LiNbO3-type FeO₃Sc (R3c, No. 161), calculated at 300 K; r2SCAN+U; frequency below which heat is carried (50%): 85 cm-1; frequency below which heat is carried (90%): 237 cm-1
MgSSeZn (R3m, No. 160), calculated at 600 K; r²SCAN; frequency below which heat is carried (50%): 54 cm-1; frequency below which heat is carried (90%): 138 cm-1
Fe6O7F5 (C2), at 300 K; r2SCAN+U; frequency below which heat is carried (50%): 77 cm-1; frequency below which heat is carried (90%): 205 cm-1
As₂Ni₄Sb₂Zr₃ (I-42m, No. 121), calculated at 600 K; r²SCAN; frequency below which heat is carried (50%): 62 cm-1; frequency below which heat is carried (90%): 157 cm-1
alpha-tellurium dioxide (P4₁2₁2, No. 92), calculated at 300 K; r²SCAN; frequency below which heat is carried (50%): 50 cm-1; frequency below which heat is carried (90%): 240 cm-1
B₂K₃O₆Y (Pnnm, No. 58), calculated at 300 K; r²SCAN; frequency below which heat is carried (50%): 88 cm-1; frequency below which heat is carried (90%): 257 cm-1
Mg₃MnNi₃O₈ (R-3m, No. 166), calculated at 600 K; r2SCAN+U; frequency below which heat is carried (50%): 94 cm-1; frequency below which heat is carried (90%): 303 cm-1
aeschynite-type CrO₆WY, calculated at 600 K; r2SCAN+U; frequency below which heat is carried (50%): 67 cm-1; frequency below which heat is carried (90%): 160 cm-1
3R-WSe2 (R3m), at 300 K; r2SCAN+rVV10; frequency below which heat is carried (50%): 70 cm-1; frequency below which heat is carried (90%): 110 cm-1
CrGeMn₂S₆ (R3, No. 146), calculated at 600 K; r²SCAN; frequency below which heat is carried (50%): 57 cm-1; frequency below which heat is carried (90%): 147 cm-1
LuCuO2 (R-3m), at 600 K; r²SCAN; frequency below which heat is carried (50%): 48 cm-1; frequency below which heat is carried (90%): 137 cm-1
AgInGeSe4 (I-4), at 600 K; r2SCAN+rVV10; frequency below which heat is carried (50%): 22 cm-1; frequency below which heat is carried (90%): 55 cm-1
Cl₄SSm₂ (C2/c, No. 15), calculated at 300 K; r²SCAN; frequency below which heat is carried (50%): 36 cm-1; frequency below which heat is carried (90%): 119 cm-1
Cl₆PdTl₂ (Fm-3m, No. 225), calculated at 300 K; r2SCAN+rVV10; frequency below which heat is carried (50%): 22 cm-1; frequency below which heat is carried (90%): 136 cm-1
CaMnO₈Se₂ (I-4m2, No. 119), calculated at 300 K; r2SCAN+U; frequency below which heat is carried (50%): 69 cm-1; frequency below which heat is carried (90%): 297 cm-1
F₂O₃Sr₂Ti (P4/nmm, No. 129), calculated at 300 K; r²SCAN; frequency below which heat is carried (50%): 82 cm-1; frequency below which heat is carried (90%): 396 cm-1